Simulation summary

crystal, symmetry, functional, remark, net spin moment [μB/atom]
rubidium gallium molybdenum iodide RbGaMoI7, "Cmc21, #36", r2SCAN+rVV10, -, 0.00
potassium sodium copper chloride K2NaCuCl6, "P21/c, #14", r2SCAN+rVV10, -, 0.00
Ba7O4I6, "Cm, #8", r2SCAN+rVV10, -, 0.00
Gd-In compound Gd2In, "P63/mmc, #194", DFT-PBE, -, 5.00
BaSrRu2O6, I4/mmm, DFT-r2SCAN, -, 0.40
Li-Ca-Eu-Pb compound Li4CaEuPb2, "R-3m, #166", r2SCAN+rVV10, the magnetic order is undecided, 0.00
Sc-V-Cr-Sn compound ScVCrSn, "F-43m, #216", r2SCAN+rVV10, -, 0.00
lithium manganese rhodium oxide Li3MnRhO5, "C2/m, #12", DFT-r2SCAN, -, 0.00
Na-Tl-In compound Na2TlIn3, "R-3m, #166", DFT-r2SCAN, -, 0.00
Ag3PS4, "C2, #5", r2SCAN+rVV10, -, 0.00
zirconium cobalt phosphide Zr4CoP, "P4/mcc, #124", DFT-r2SCAN, the magnetic order is undecided, 0.01
K3MnO3Br, "P63/m, #176", DFT-r2SCAN, -, 0.00